- the first intermediate in the aqueous oxidation of the Si-Ge bond of SiF3-Ge(GeH3)3 (a cluster model of SiGe) by peracetic acid, 3 further explicit waters, etchant at 1 mol/L, multistep oxidation; at this point: adduct: B3LYP-D4/C-PCM interatomic distance r(Si-Ge) for the bond to the departing group 2.407 angstrom, length of the new Si-O bond 1.816 angstrom, ∠(new ligand–central atom–leaving group) 85 degrees